Calculated properties

- zinc-blende InAs [F-43m], Zr on In's site, with the pure elements as reservoirs: HSE06 (remark: a hybrid suits this metal reservoir poorly; not checked against measurements) formation energy for E_F in the middle of the band gap -0.57 eV, most stable charge state with the Fermi level at midgap 1 e, E_f(q = +1, E_F = E_VBM) -0.78 eV
- GaInO4Zn [R3m], zinc-site boron, ordered approximant, net defect charge +1 e, 1×10²⁶ defects/m³, e-ph scattering omitted: HSE06 (partly with r2SCAN force constants) + T-matrix and Boltzmann transport (remark: the same calculation in r2SCAN missed its lab check on dopants that give free carriers; the real, disordered material conducts heat much less well) mean rate of pure mass-difference scattering of phonons by defects at 0.5 THz 0.0033 ns⁻¹, mean rate of pure mass-difference scattering of phonons by defects at 1 THz 0.052 ns⁻¹, mean rate of pure mass-difference scattering of phonons by defects at 1.5 THz 0.25 ns⁻¹, mean rate of pure mass-difference scattering of phonons by defects at 2 THz 0.83 ns⁻¹, mean rate of pure mass-difference scattering of phonons by defects at 3 THz 8.4 ns⁻¹, mean rate of pure mass-difference scattering of phonons by defects at 4 THz 24 ns⁻¹
- perovskite-phase PbHfO3, relaxed to zero stress, R3c symmetry: r2SCAN+rVV10 (remark: not checked against measurements) mean bond distance around Pb 2.649 angstrom, min. Pb bond length 2.543 angstrom, effective coordination number (ECoN) of Pb 7, maximum Pb displacement from the ideal position 0.44 angstrom, mean bond distance around Hf 2.079 angstrom, min. Hf bond length 2.040 angstrom
- gaseous GeHI, name: iodogermylene: B2GP-PLYP-D3(BJ)//ωB97X-D3(BJ) IE_v 8.96 eV
- transfer of one chlorine atom from SiH2Cl2* to the surface, leaving SiH2Cl*, on Ni/Si-terminated NiSi(111) with Si preadsorbed at an areal density of 2.6 nm⁻², lateral cell area: 1.16 nm²: r2SCAN+rVV10//rev-vdW-DF2 (remark: the same calculation in rev-vdW-DF2 missed its lab check on clean surfaces' barriers) energy barrier for the surface reaction from the adsorbed initial state 0.96 eV, E_a,rev (from separately adsorbed products) 1.79 eV, transition-state level on the energy profile, with the gas-phase reactant as zero 0.56 eV
- gaseous P(NH2)⁻, doublet, anion of: amidophosphorus: ωB97X-D3(BJ) internuclear separation R(P–N) 1.757 angstrom
- ferroelectric LiO3Ta [R3c], oxygen-site chlorine: r2SCAN with HSE06 band edges + a polaron self-interaction correction (remark: the host's gap is unsure; this method missed its lab check) transition level ε(0/+1) measured from the VBM 4.89 eV, transition level ε(0/+1) measured down from the CBM 0.55 eV
- polar orthorhombic (Pca21) Hf0.5Zr0.5O2 with Ce on 6.25% of the cation sites, Hf15Zr15Ce2O64 SQS (one configuration), (001) film, in-plane strain 0% biaxial, single domain, long axis labelled 1, polarization axis labelled 3 with its sense taken from the fluorite parent: r2SCAN (remark: not checked against measurements) elastic constant C44 88 GPa, elastic constant C55 82 GPa, elastic constant C66 121 GPa
- bare Ru(0001), reaction Ru(tmm)(CO)3 → Ru(tmm)(CO)2* + CO* (Ru(tmm)(CO)3 = tricarbonyl(trimethylenemethane)ruthenium) at a full inhibitor layer of acetic acid (bound by AcOH → C2H3O2* + ½ H2; 7.6 per nm²), less one molecule per cell,, 1.57 nm² cell, gas at 10 Pa: transition-state theory on r2SCAN+rVV10 (remark: not checked against measurements; from a constrained structure, not a true saddle; the final products' energy is unknown; the inhibitors move aside, over an unknown barrier; with estimated vibrations) base-10 logarithm of the per-site net rate in s⁻¹ at 150 °C, assuming no competing reactions -27.3, base-10 logarithm of the per-site net rate in s⁻¹ at 250 °C, assuming no competing reactions -22.3, base-10 logarithm of the per-site net rate in s⁻¹ at 350 °C, assuming no competing reactions -18.9
- Ge-H bond cleavage in Ge(SiH3)3-H (a cluster model of SiGe) by F⁻ in aqueous solution, adduct-free direct pathway, 1 M etchant, 3 added explicit waters: ωB97M-V/C-PCM//B3LYP-D4 (remark: this method missed its lab check; a lower path may exist; ωB97M-V's barriers for Ge and SiGe are far above those from measured etch rates) maximum Gibbs energy rise from the reactants or any minimum to a later transition state at 25 °C 182.8 kJ mol⁻¹, log10 of the pseudo-first-order Eyring rate constant per bond in s⁻¹ at 25 °C and 1 mol/L etchant -19.2
- monoclinic O2Zr, zirconium-site rhodium, total magnetic moment 1 μB for q = -4 and 0 μB for q = -5, metastable configuration at q = -5: HSE06 (remark: one charge is never the lowest (negative U); it has rearranged away from the named sites; a lower electronic state was found; one vibration describes it poorly; such values missed their lab check) Huang–Rhys factor for lattice relaxation after the charge-state change -5 → -4, evaluated in charge state -4 71, effective phonon energy ħΩ in charge state -4, along the -4/-5 configuration coordinate 16 meV, Huang–Rhys factor for lattice relaxation after the charge-state change -4 → -5, evaluated in charge state -5 76, effective phonon energy ħΩ in charge state -5, along the -4/-5 configuration coordinate 20 meV
- the reaction MoF6* + Al* → MoF5* + AlF* on Mo(111): RPBE//rev-vdW-DF2 (remark: further bonds break past the saddle) activation energy E_a (reference: reactants adsorbed separately) 0.96 eV
- amorphous Ga-Zn oxide (Ga:Zn = 2:1), O atom (bonded to 3 Ga; 3.23 Å from the defect) at an O vacancy holding one H (charge +1; as H on metal; the missing O was bonded to 2 Ga and 1 Zn; nearest metals Ga at 1.8 Å, Zn at 2.2 Å, Ga at 2.8 Å, Ga at 3.1 Å and Ga at 3.3 Å): HSE06 on r2SCAN geometries (remark: such values missed their lab check; a learned potential made the glass) C_Q(¹⁷O) 6.13 MHz
- HfZrO4 [Pc], interstitial N, polar orthorhombic phase, Hf and Zr in alternate (001) planes, charge +2, spin 1/2, about C1 symmetry, nucleus: O with 2 Hf at 2.14 to 2.30 Å, 2 Zr at 2.20 to 2.21 Å and 1 N at 2.36 Å, 2.36 Å from the atom with the most spin: DD-PBE0 on HSE06 geometries isotropic ¹⁷O hyperfine constant A_iso -13.1 MHz, ¹⁷O dipolar hyperfine coupling T (A∥ = a_iso + 2T) -6.08 MHz, ¹⁷O nuclear quadrupole coupling e²Qq/h -1.36 MHz, spin density integrated over the atom's Voronoi cell 0.034 electrons
- bare (0001) face of alpha-phase Al2O3, reaction Al(acac)3* + 3 H* (on O) → Al vacancy holding 3 H + Al(acac)3(g) at a top Al atom (originally bonded to 3 O), A = 1.37 nm² per surface cell: HSE06-D3(BJ)//r2SCAN+rVV10 (remark: not checked against measurements; a state may be metastable; crowded by its periodic images) E_des(etch product) 4.94 eV
- Si(111) with a full layer of H, one on each top Si atom, etch step (*Si)2SiCl2 + HCl(g) → (*Si)SiCl3 + *SiH (HCl breaking the Si-Si back bond; once the site has reacted with 1 HCl), A = 1.15 nm² per surface cell: rev-vdW-DF2//r2SCAN+rVV10 (remark: r2SCAN+rVV10 missed its lab check on barriers) energy barrier from the adsorbed state 1.63 eV, transition-state energy relative to the separated reactants 1.42 eV, E_a,rev 1.80 eV